Simulation summary

Task: estimate the DFT (r2SCAN) result for diffusion of interstitial phosphorus in hafnon (HfSiO4) (path: the lowest for long-range travel along one line, charge -1) (remark: not checked against measurements).
Answer: ΔP_min, lowest principal value of the transition-state elastic dipole tensor less the orientational average of the ground-state one (P > 0 for expansion) -12.2 eV, middle principal value of the elastic dipole difference between the transition state and the orientational average of the ground state, positive for expansion -2.8 eV and largest principal value of the saddle-point elastic dipole tensor relative to the orientationally averaged ground-state dipole tensor (positive for lattice expansion) 9.8 eV

Q: What does RPBE give for diffusion of gold-site platinum via gold vacancies in cubic Au (Fm-3m) (path: the lowest for long-range travel) (remark: a rival form or path lies close; the same calculation in PBEsol missed its lab check)?
A: The ΔP_min, lowest principal value of the transition-state elastic dipole tensor less the orientational average of the ground-state one (P > 0 for expansion) is 0.7 eV, the middle principal value of the elastic dipole difference between the transition state and the orientational average of the ground state, positive for expansion is 1.7 eV and the largest principal value of the saddle-point elastic dipole tensor relative to the orientationally averaged ground-state dipole tensor (positive for lattice expansion) is 6.5 eV.

Task: estimate the DFT (r2SCAN) result for diffusion of interstitial cobalt in wurtzite ZnO (P6_3mc) (path: the lowest for long-range travel within one plane, charge +2) (remark: a rival form or path lies close; the supercell may bias an open shell's anisotropy; a doubtful electronic state; not checked against measurements).
Answer: ΔP_min, lowest principal value of the transition-state elastic dipole tensor less the orientational average of the ground-state one (P > 0 for expansion) 4.4 eV, middle principal value of the elastic dipole difference between the transition state and the orientational average of the ground state, positive for expansion 5.8 eV and largest principal value of the saddle-point elastic dipole tensor relative to the orientationally averaged ground-state dipole tensor (positive for lattice expansion) 9.7 eV

Task: estimate the DFT-PBEsol result for diffusion of interstitial copper in corundum (Al2O3) (path: the lowest for long-range travel, charge +2) (remark: the supercell may bias an open shell's anisotropy; not checked against measurements).
Answer: ΔP_min, lowest principal value of the transition-state elastic dipole tensor less the orientational average of the ground-state one (P > 0 for expansion) 1.6 eV, middle principal value of the elastic dipole difference between the transition state and the orientational average of the ground state, positive for expansion 4.9 eV and largest principal value of the saddle-point elastic dipole tensor relative to the orientationally averaged ground-state dipole tensor (positive for lattice expansion) 13.2 eV

Q: What does DFT (r2SCAN) give for diffusion of interstitial iron in cubic C (Fd-3m) (path: the lowest for long-range travel, charge 0) (remark: a rival form or path lies close; this method missed its lab check)?
A: The ΔP_min, lowest principal value of the transition-state elastic dipole tensor less the orientational average of the ground-state one (P > 0 for expansion) is -22.8 eV, the middle principal value of the elastic dipole difference between the transition state and the orientational average of the ground state, positive for expansion is 18.3 eV and the largest principal value of the saddle-point elastic dipole tensor relative to the orientationally averaged ground-state dipole tensor (positive for lattice expansion) is 18.3 eV.

Task: estimate the hybrid DFT (HSE06) result for diffusion of interstitial hydrogen in rhombohedral AlLaO3 (R-3c) (path: the lowest for long-range travel, charge +1) (remark: rough, as the host's stress is far from linear; a rival form or path lies close; an unconfirmed saddle; not checked against measurements).
Answer: ΔP_min, lowest principal value of the transition-state elastic dipole tensor less the orientational average of the ground-state one (P > 0 for expansion) -4.7 eV, middle principal value of the elastic dipole difference between the transition state and the orientational average of the ground state, positive for expansion 1.1 eV and largest principal value of the saddle-point elastic dipole tensor relative to the orientationally averaged ground-state dipole tensor (positive for lattice expansion) 6.0 eV

Q: What does DFT (r2SCAN) give for diffusion of interstitial germanium in β-Si3N4 (P6_3/m) (path: the lowest for long-range travel along one line, charge 0) (remark: not checked against measurements)?
A: The ΔP_min, lowest principal value of the transition-state elastic dipole tensor less the orientational average of the ground-state one (P > 0 for expansion) is -1.7 eV, the middle principal value of the elastic dipole difference between the transition state and the orientational average of the ground state, positive for expansion is 0.2 eV and the largest principal value of the saddle-point elastic dipole tensor relative to the orientationally averaged ground-state dipole tensor (positive for lattice expansion) is 0.2 eV.

Q: What does DFT-PBEsol give for Ge migration by the interstitial mechanism in zinc-blende GaAs (F-43m) (path: the lowest for long-range travel, charge +2) (remark: the same calculation in r2SCAN missed its lab check)?
A: The ΔP_min, lowest principal value of the transition-state elastic dipole tensor less the orientational average of the ground-state one (P > 0 for expansion) is -0.8 eV, the middle principal value of the elastic dipole difference between the transition state and the orientational average of the ground state, positive for expansion is 1.4 eV and the largest principal value of the saddle-point elastic dipole tensor relative to the orientationally averaged ground-state dipole tensor (positive for lattice expansion) is 8.9 eV.

Q: What does DFT-PBEsol give for diffusion of interstitial hydrogen in monoclinic ZrHfO4 (Pc) (an ordered alloy, path: the lowest for long-range travel along one line, charge -1) (remark: a rival form or path lies close; not checked against measurements)?
A: The ΔP_min, lowest principal value of the transition-state elastic dipole tensor less the orientational average of the ground-state one (P > 0 for expansion) is -13.2 eV, the middle principal value of the elastic dipole difference between the transition state and the orientational average of the ground state, positive for expansion is -1.8 eV and the largest principal value of the saddle-point elastic dipole tensor relative to the orientationally averaged ground-state dipole tensor (positive for lattice expansion) is 6.5 eV.

Q: What does DFT (r2SCAN) give for Cl migration by the vacancy mechanism in bixbyite In2O3 (Ia-3) (path: the lowest for long-range travel, on O's site, paired with a vacancy of O, charge +3) (remark: a rival form or path lies close; not checked against measurements)?
A: The ΔP_min, lowest principal value of the transition-state elastic dipole tensor less the orientational average of the ground-state one (P > 0 for expansion) is -2.7 eV, the middle principal value of the elastic dipole difference between the transition state and the orientational average of the ground state, positive for expansion is 6.6 eV and the largest principal value of the saddle-point elastic dipole tensor relative to the orientationally averaged ground-state dipole tensor (positive for lattice expansion) is 15.1 eV.

Q: What does DFT (r2SCAN) give for diffusion of interstitial chlorine in wurtzite AlN (path: the lowest for long-range travel, charge +1) (remark: not checked against measurements)?
A: The ΔP_min, lowest principal value of the transition-state elastic dipole tensor less the orientational average of the ground-state one (P > 0 for expansion) is -10.2 eV, the middle principal value of the elastic dipole difference between the transition state and the orientational average of the ground state, positive for expansion is 4.7 eV and the largest principal value of the saddle-point elastic dipole tensor relative to the orientationally averaged ground-state dipole tensor (positive for lattice expansion) is 14.7 eV.

Task: estimate the DFT (r2SCAN) result for diffusion of interstitial lithium in orthorhombic Si2N2O (Cmc2_1) (path: the lowest for long-range travel along one line, charge +1) (remark: not checked against measurements).
Answer: ΔP_min, lowest principal value of the transition-state elastic dipole tensor less the orientational average of the ground-state one (P > 0 for expansion) 1.6 eV, middle principal value of the elastic dipole difference between the transition state and the orientational average of the ground state, positive for expansion 4.3 eV and largest principal value of the saddle-point elastic dipole tensor relative to the orientationally averaged ground-state dipole tensor (positive for lattice expansion) 7.0 eV

Task: estimate the DFT-PBEsol result for diffusion of interstitial fluorine in rutile GeO2 (path: the lowest for long-range travel along one line, charge -1) (remark: a rival form or path lies close; not checked against measurements).
Answer: ΔP_min, lowest principal value of the transition-state elastic dipole tensor less the orientational average of the ground-state one (P > 0 for expansion) -1.3 eV, middle principal value of the elastic dipole difference between the transition state and the orientational average of the ground state, positive for expansion 1.9 eV and largest principal value of the saddle-point elastic dipole tensor relative to the orientationally averaged ground-state dipole tensor (positive for lattice expansion) 4.6 eV

Q: What does hybrid DFT (HSE06) give for diffusion of interstitial sodium in monoclinic HfO2 (P2_1/c) (path: the lowest for long-range travel within one plane, charge +1) (remark: a rival form or path lies close; not checked against measurements)?
A: The ΔP_min, lowest principal value of the transition-state elastic dipole tensor less the orientational average of the ground-state one (P > 0 for expansion) is -5.2 eV, the middle principal value of the elastic dipole difference between the transition state and the orientational average of the ground state, positive for expansion is 7.9 eV and the largest principal value of the saddle-point elastic dipole tensor relative to the orientationally averaged ground-state dipole tensor (positive for lattice expansion) is 13.6 eV.

Task: estimate the DFT-PBEsol result for Pt migration by the vacancy mechanism in Rh (Fm-3m) (path: the lowest for long-range travel, on Rh's site, paired with a vacancy of Rh) (remark: a rival form or path lies close; this method missed its lab check).
Answer: ΔP_min, lowest principal value of the transition-state elastic dipole tensor less the orientational average of the ground-state one (P > 0 for expansion) -0.7 eV, middle principal value of the elastic dipole difference between the transition state and the orientational average of the ground state, positive for expansion 2.1 eV and largest principal value of the saddle-point elastic dipole tensor relative to the orientationally averaged ground-state dipole tensor (positive for lattice expansion) 14.3 eV

Task: estimate the DFT-PBEsol result for diffusion of interstitial hydrogen in orthorhombic NiSi (Pnma) (path: the lowest for long-range travel along one line) (remark: not checked against measurements).
Answer: ΔP_min, lowest principal value of the transition-state elastic dipole tensor less the orientational average of the ground-state one (P > 0 for expansion) -1.1 eV, middle principal value of the elastic dipole difference between the transition state and the orientational average of the ground state, positive for expansion 1.1 eV and largest principal value of the saddle-point elastic dipole tensor relative to the orientationally averaged ground-state dipole tensor (positive for lattice expansion) 5.4 eV